First-principles data

Q: What does r²SCAN give for Mg2Pt2Ga3 (C2/m)?
A: The C44 is 69.0 GPa, the C55 is 54.5 GPa, the C66 is 40.1 GPa, the C15 is 4.5 GPa, the C25 is -3.2 GPa and the C35 is 37.9 GPa.

Q: What does r²SCAN give for Ba3Ga2(HPO3)6 (R-3)?
A: The C11 is 93.7 GPa, the C12 is 35.1 GPa, the C13 is 48.8 GPa, the C33 is 139 GPa, the C44 is 37.9 GPa and the C14 is -1.8 GPa.

Q: What does r²SCAN give for Ta2Pd9Al (P4/mmm)?
A: The C11 is 289 GPa, the C12 is 173 GPa, the C13 is 166 GPa, the C33 is 283 GPa, the C44 is 102 GPa and the C66 is 108 GPa.

Task: estimate the r²SCAN result for RbTh2(PO4)3 (C2/c).
Answer: C46 2.8 GPa

Task: estimate the r2SCAN+rVV10 result for ordered Cs0.5Rb1.5AgSb (Pm).
Answer: C46 4.3 GPa

Q: What does r²SCAN give for Mn2FeAlC (P4/mmm)?
A: The C11 is 270 GPa, the C12 is 47.3 GPa, the C13 is 70.6 GPa, the C33 is 319 GPa, the C44 is 74.4 GPa and the C66 is 56.3 GPa.

Q: What does r2SCAN+rVV10 give for La4BiAsSe2 (P2/m)?
A: The C11 is 113 GPa, the C12 is 35.1 GPa, the C13 is 51.3 GPa, the C22 is 117 GPa, the C23 is 52.5 GPa and the C33 is 99.8 GPa.

Task: estimate the r2SCAN+rVV10 result for C9H8AgN5O3S2 (P21).
Answer: C46 1.3 GPa